Calculated properties

formula & system & theory & remark & activation barrier ΔE‡ referenced to the molecule's most stable precursor state at the bond [eV] \\
\hline
amorphous SiO2 with one OH group to six Si (modelled as Si36O75H6) & reaction Si-O + H2 → Si-H + H-O of one molecule with one Si-O bond, at the bond with the lowest transition state found & r²SCAN on r²SCAN+rVV10 geometries & barely checked against measurements; the glass is a bond-switching model; probably about 0.2 eV too low, to judge by coupled cluster on molecules & 2.15 \\